Within AM05, a (100) slab of HgSe₄TeZn₄ (Imm2, orthorhombic) (6.3-Å-thick slab) is found to have a CBM depth below vacuum of 3.91 eV.
A (112̄0) slab of AlGaSb₂ (P3m1, trigonal) (11.0-Å-thick slab) was studied in DFT-r2SCAN, where its CBM depth below vacuum equals 3.90 eV.
Within revPBE, a (010) slab of AlGa₂N₃ (Imm2, orthorhombic) (9.5-Å-thick slab) is found to have a CBM depth below vacuum of 3.68 eV.
A sheet of 3R-WS2 (R3m) (3 layers) was studied in r2SCAN+rVV10 (remark: doubtful), where its CBM depth below vacuum equals 4.00 eV.
Within RPBE, a (110) slab of 3C-aluminum nitride (6.2-Å-thick slab) is found to have a CBM depth below vacuum of 2.98 eV. Experimentally, AlN (P63mc) has an electron affinity of 1.9 eV.
A (112̄0) slab of AlGa₄N₃P₂ (R3m, rhombohedral) (3.4-Å-thick slab) was studied in DFT (LDA), where its CBM depth below vacuum equals 3.63 eV.
A 2D form of BiSbTe₃ (R3m, rhombohedral) (layer count 2) was studied in PBE+D3, where its CBM depth below vacuum equals 4.37 eV.
Within PBE+D3(BJ), a 2D form of SSeSn (C2/m, monoclinic) (layer count 2) is found to have a CBM depth below vacuum of 5.23 eV.
A (100) slab of Pb₅S₄Se (I4/mmm, tetragonal) (4.2-Å-thick slab) was studied in DFT-HSE06, where its CBM depth below vacuum equals 2.86 eV.
Within DFT-PBE, a sheet of Sc3BiSb4Se4Te8 (remark: doubtful) is found to have a CBM depth below vacuum of 4.50 eV.
A (112̄0) slab of ilmenite LN (5.2-Å-thick slab) was studied in DFT-PBEsol, where its CBM depth below vacuum equals 3.48 eV. In the lab, LiNbO3 (R3c) shows an electron affinity of 1.5 eV.
A (112̄0) slab of Cd₂ClP (R3m, rhombohedral) (6.5-Å-thick slab) was studied in WC, where its CBM depth below vacuum equals 4.01 eV.
A 2D form of GeS₂Se₂Sn (Pm, monoclinic) (layer count 3) was studied in PBE0@PBE (remark: doubtful), where its CBM depth below vacuum equals 4.99 eV.
Within r2SCAN+rVV10, a 2D form of 1T-tin(IV) selenide (P3̄m1, trigonal) (1 monolayer) is found to have a CBM depth below vacuum of 5.27 eV. Experimentally, SnSe2 (P-3m1) has an electron affinity of 5.18 eV (n-type).
Within HSE06@PBE, a (010) slab of GeN₄Si₂ (P2₁/m, monoclinic) (4.4-Å-thick slab) is found to have a CBM depth below vacuum of 4.86 eV.
A (112̄0) slab of potassium lutetium sulfide (KLuS₂) (R3̄m, rhombohedral) (8.0-Å-thick slab) was studied in HSE06@PBE, where its CBM depth below vacuum equals 1.78 eV.
A 2D form of boron nitride (BN) was studied in DFT-PBEsol, where its CBM depth below vacuum equals 1.29 eV.
Within DFT-r2SCAN, the (010) surface of AgCuS (Cmcm) (13.4 Å film) is found to have a CBM depth below vacuum of 4.39 eV.
Within PBE+D4, a (001) slab of potassium fluoride (KF) (Fm3̄m, cubic) (16.3-Å-thick slab) is found to have a CBM depth below vacuum of 0.59 eV.
Within DFT (LDA), a (112̄0) slab of AlInSb₂ (R3m, rhombohedral) (6.7-Å-thick slab) is found to have a CBM depth below vacuum of 4.93 eV.
Within DFT-r2SCAN, a (112̄0) slab of delafossite CuO₂Rh (6.1-Å-thick slab) is found to have a CBM depth below vacuum of 4.38 eV.
A sheet of Sb2S3 was studied in DFT-PBE, where its CBM depth below vacuum equals 4.27 eV.
A (110) slab of aluminium tantalate (AlTaO₄) (I4₁md, tetragonal) (9.2-Å-thick slab) was studied in LAK, where its CBM depth below vacuum equals 4.62 eV.
A thin film exposing the (101̄0) face of gallium antimonide (GaSb) (t ≈ 8 Å, outermost Sb atoms replaced with P) was studied in PBE0@PBE, where its CBM depth below vacuum equals 4.09 eV.